{"formula": "CH2C(C)CH2(ads) → CH2CC(ads) + CH2(ads) on Ru(10-11)", "xc": "r2SCAN+rVV10//rev-vdW-DF2", "remark": "not checked against measurements", "ΔE of reaction with adsorbates at infinite separation [eV]": -0.15}